Computed values

formula & system & theory & remark & transition level above valence band of GaN (-1/-2) [eV] \\
\hline
gallium dangling bond back-bonded to three N atoms with an Br atom added, near the interface of SiO₂ on the polar faces of GaN & distance from interface 1 0.7 Å, within GaN, (0001) Ga-face in contact with SiO₂ & HSE & one site in one model; one charge is only metastable; a lower structure may be missing; the passivant doesn't stay bonded at the defect; the defect moves or rebonds away from this site; its depth differs with its charge; this method missed its lab check & 4.28 \\